Simulation summary

compound, symmetry, system, theory, remark, ⁶⁹Ga isotropic hyperfine coupling [MHz], anisotropic part (A∥ − a_iso)/2 of the ⁶⁹Ga hyperfine interaction [MHz]
hexagonal gallium mononitride, -, "Sb replacing Ga (SbGa), charge +1, spin 1/2, about C3v symmetry, nucleus: Ga with 4 N at 1.95 Å, 3.05 Å from the atom with the most spin", PBEsol on HSE06 geometries, the isotropic part lacks core polarization, -5.13, 0.39
β-gallium sesquioxide, C2/m, "Ga vacancy (VGa), charge +2, spin 3/2, on the Ga site with 4 O at a mean 1.84 Å, about C1 symmetry, nucleus: Ga with 6 O at 1.85 to 2.22 Å, part of the defect, 3.5 Å from the atom with the most spin", DD-PBE0 on HSE06 geometries, "a lower, rearranged state exists; the state is in doubt; the ground state is unsure; the isotropic part lacks core polarization", -40.4, -0.93
InGaZnO4, P2/m, "vacancy of Ga, Ga and Zn ordered in rows, charge -2, spin 1/2, about Cs symmetry, nucleus: Ga with 5 O at 1.81 to 2.15 Å, 2.15 Å from the atom with the most spin", r2SCAN on HSE06 geometries, "this charge is never the stable one; a lower, rearranged state exists; the state is in doubt; the isotropic part lacks core polarization; in a test radical the isotropic part was over 25% off the all-electron value", -49.4, -1.03
cubic gallium monoarsenide, -, "N interstitial defect (N_i), charge 0, spin 1/2, about C2v symmetry, nucleus: Ga with 4 As at 2.43 to 2.45 Å, 5.8 Å from the atom with the most spin, mean of 4 alike", PBEsol on HSE06 geometries, the isotropic part lacks core polarization, 26.5, 2.73
alpha-quartz silicon(IV) oxide, -, "C–Ga complex (CO–GaSi), charge 0, spin 1/2, about C1 symmetry, nucleus: Ga with 2 O at 1.75 to 1.77 Å and 1 C at 1.89 Å, part of the defect, 1.89 Å from the atom with the most spin", r2SCAN on HSE06 geometries, the isotropic part lacks core polarization; in a test radical the isotropic part was over 25% off the all-electron value, -269, 6.17
zinc-blende gallium monophosphide, F-43m, "vacancy–vacancy complex (VGa–VP), charge +1, spin 1/2, about Cs symmetry, nucleus: Ga with 4 P at 2.35 to 2.38 Å, 2.35 Å from the atom with the most spin", DD-PBE0 on HSE06 geometries, the isotropic part lacks core polarization, -43.4, -1.56